DFT results

formula	symmetry	system	method	remark	result
diamond cubic Si	Fd-3m	B on Si's site next to interstitial H, charge 0, C3v symmetry, local vibrational mode: the 3rd highest of 3	HSE06 at r2SCAN's lattice	-	harmonic wavenumber (64-site cell, one k-point) 583 cm-1
amorphous SiO2 with a surface OH density of 4.1 nm⁻²	-	band of the bend of OH bonded to Si (mixed with the Si-O stretch of OH bonded to Si; the higher in wavenumber of 2 such; 2 modes per cell) at the reacting site before the step O-H* + O-MoCl4* → (O)2MoCl3* + HCl (earlier: MoCl5 binds at O-H and loses Cl as HCl), 1.5 nm² supercell	rev-vdW-DF2	such values missed their lab check in r2SCAN+rVV10; one small patch, and a learned potential made the glass	harmonic wavenumber (intensity-weighted mean) 874 cm-1